Computed values

We ran ωB97M-V/SMD//B3LYP-D4 on the splitting of Ti(OH)₃-OTi(OH)₃ (model cluster for TiO₂) at its Ti–O bond by the HF₂⁻ anion together with the NH₄⁺ cation in aqueous medium (1 M pre-complexed etchant, +3 explicit H2O, new metal-ligand bond forms first) (remark: this method missed its lab check; includes the metal's uptake of water; the metal may hold too few waters; forms with a further bridge, which can be much lower, were left out) and found that its Gibbs energy of the product complex relative to the separated reactants (25 °C) is -17.0 kJ/mol.